Calculated properties

Crystal	Space group	Case	Functional	Remark	Result
wurtzite InN	P63mc	Zn on In's site, charge -1, no free-carrier scattering, averaged over directions	r²SCAN + T-matrix and Boltzmann transport	this method missed its lab check on dopants that give free carriers; the defect's scattering is probably a little low	threshold defect concentration (lowering the lattice thermal conductivity at 300 K by 10%) 2.7e+19 cm⁻³; threshold defect concentration (lowering the lattice thermal conductivity at 300 K by 50%) 4e+20 cm⁻³
Nb₂N	P3̄1m	aluminum impurity atoms dissolved, rich limits from the elemental reference phases or the onset of spontaneous vacancy formation, neglecting secondary compound phases	r2SCAN	not checked against measurements	equilibrium activation energy of diffusion as an interstitial, from its most stable site (Nb-rich) 5.52 eV; equilibrium activation energy of diffusion as an interstitial, from its most stable site (N-rich) 7.10 eV
amorphous InGaZnO₄	-	O atom (bonded to 1 Ga and 2 Zn; 3.16 Å from the defect) at an O vacancy holding one H (charge -1; as H on metal; the missing O was bonded to 1 Ga and 2 Zn; nearest metals Ga at 1.8 Å, Zn at 2.1 Å, In at 2.5 Å, Zn at 3.0 Å and Zn at 3.4 Å)	LAK on r²SCAN geometries	such values missed their lab check; a learned potential made the glass; metals trap two of the electrons, and in HSE06 such forms are almost never as stable as charge +1; includes a lasting rearrangement of the glass	quadrupole coupling C_Q of ¹⁷O 4.82 MHz
CH₃OH(ads) → CH₂OH(ads) + H(ads) on Al-terminated θ-phase CuAl₂(001)	-	-	harmonic transition-state theory on rev-vdW-DF2	this method missed its lab check on barriers	log10 of the forward rate constant in s⁻¹ (200 °C) -3.0; log10 of the forward rate constant in s⁻¹ (300 °C) -0.3; log10 of the forward rate constant in s⁻¹ (400 °C) 1.5; log10 of the backward rate constant in s⁻¹ (300 °C, per site at unit coverages) 1.9; log10 of the reaction probability per collision from the gas (300 °C) -10.0
clean molybdenum (110) surface	-	inhibitor layer of pyrrole (bound by pyrrole → C4H4N* + ½ H2), lateral cell area: 1.54 nm²	r²SCAN+rVV10	this method missed its lab check on layers' densities and losses; the full layer is unfavourable at 200 °C and 100 Pa	reaction energy per added molecule (from 3.9 to 4.6 per nm²) -0.16 eV; reaction energy per added molecule (from 4.6 to 5.2 per nm²) 0.78 eV
gas-phase reaction NbH3Cp2 → NbH2Cp2 + H	-	-	a collision-limit estimate on CCSD(T)//PBE0-D3(BJ) with Lindemann falloff	not checked against measurements	log10 of an upper bound on the rate constant in s⁻¹ (300 °C, in 100 Pa of N2) -6.7
Y atom adsorbed on the surface of a freestanding 1T-SnS₂ monolayer	-	-	rev-vdW-DF2	depends on the cell's size; such values missed their lab check	transition level above valence band (0/-1) 2.34 eV; transition level below conduction band (0/-1) -0.86 eV; transition level relative to the vacuum level (0/-1) -4.60 eV
layered hexagonal (held flat) AlN with B on 16.7% of the cation sites	-	stress-free, one quasi-random Al40B8N48 cell	PBEsol	not checked against measurements	lattice constant a 3.134 Å; lattice constant c 4.482 Å
TiN (100), bare	-	reaction [C5H7O2]* + Hf(NMe2)4 → NMe2* + [C5H7O2]Hf(NMe2)3* (Hf(NMe2)4 = tetrakis(dimethylamido)hafnium) at a full inhibitor layer of acetylacetone (enol) (bound by Hacac → C5H7O2* + ½ H2; 3.4 per nm²), less one molecule per cell,, lateral cell area: 1.78 nm²	optB88-vdW//r²SCAN+rVV10	not checked against measurements	transition-state energy (relative to the separated reactants) 0.81 eV; activation barrier (from the adsorbed state) 1.73 eV
amorphous In-Ga-Zn-O (In:Ga:Zn = 3:1:1)	-	Ga atom (bonded to 4 O; 3.96 Å from the defect) at interstitial H (charge -1; as H on metal; nearest metals In at 1.7 Å, In at 2.1 Å, In at 3.1 Å, In at 3.5 Å and Ga at 4.0 Å)	LAK on r²SCAN geometries	such values missed their lab check; a learned potential made the glass; usually not the lowest form at this charge; includes a lasting rearrangement of the glass; the sign means little, as η is near 1	quadrupole coupling C_Q of ⁷¹Ga 15.0 MHz
clean Ge(001)-(2×1) surface, εxx = εyy = +1.5%	-	reaction Si2H6(g) → SiH3* + SiH3* (dissociative adsorption; the two halves go to facing atoms of two dimer rows) at whichever two nearby dimer atoms give the lowest path (bare Ge and bare Ge), 2.64 nm² slab cell	RPBE//r²SCAN+rVV10	r2SCAN+rVV10 missed its lab check on barriers; a lower path may exist; other bonds change too; the product isn't quite the equation's	reverse barrier 0.42 eV
the reaction Co(CH3N(CH2)CH2CH2N(CH3)CH3)* → Co* + CH3N(CH2)CH2CH2N(CH3)CH3* on Si-terminated CoSi2(111)	-	-	rev-vdW-DF2	-	Co-C distance in the transition state (breaking bond) 2.78 Å; magnitude of the transition state's imaginary frequency (rigid slab) 35 cm-1; net Bader charge on the adsorbate in the transition state -0.80 e; zero-point correction to the forward barrier -0.08 eV
alpha-quartz SiO₂	-	N substitutional on O adjacent to a N substitutional on O, charge +1, spin 1/2, about C1 symmetry, nucleus: Si with 3 O at 1.59 to 1.62 Å and 1 N at 1.85 Å, 2.79 Å from the atom with the most spin	r²SCAN on HSE06 geometries	-	net spin on the atom (in its Voronoi cell) 0.002 electrons
V3B2	P4/mbm	(111) top surface, current along [10-1], single crystal with fully diffuse surfaces	r²SCAN + a Boltzmann size-effect model	not checked against measurements; its bulk resistivity comes from a calculation that missed its lab check	square-wire resistivity at 295 K (5 nm wide) 43.0 μΩ cm; square-wire resistivity at 295 K (10 nm wide) 26.8 μΩ cm; square-wire resistivity at 295 K (20 nm wide) 18.5 μΩ cm
amorphous In-Ga-Zn-O (In:Ga:Zn = 3:1:2)	-	O atom (bonded to 3 In and 1 Zn; 3.50 Å from the defect) at interstitial H (charge -1; as H on metal; nearest metals In at 1.8 Å, Zn at 1.8 Å, In at 2.8 Å, Zn at 2.8 Å and Zn at 3.0 Å)	HSE06 on r²SCAN geometries	such values missed their lab check; a learned potential made the glass; usually not the lowest form at this charge; includes a lasting rearrangement of the glass	quadrupole coupling C_Q of ¹⁷O 1.53 MHz
amorphous In-Ga-Zn-O (In:Ga:Zn = 2:1:3)	-	In atom (bonded to 5 O; 3.86 Å from the defect) at an O vacancy (charge 0; the missing O was bonded to 1 In, 2 Ga and 1 Zn; nearest metals Ga at 1.5 Å, In at 1.9 Å, Zn at 2.0 Å, Ga at 2.4 Å and In at 3.2 Å)	r2SCAN	not checked against measurements; a learned potential made the glass; with the core hole its sign may differ	initial-state In 1s binding-energy shift (relative to its element's mean in the defect-free film) 0.23 eV; initial-state In 1s binding-energy shift (relative to the same atom without the defect) -0.09 eV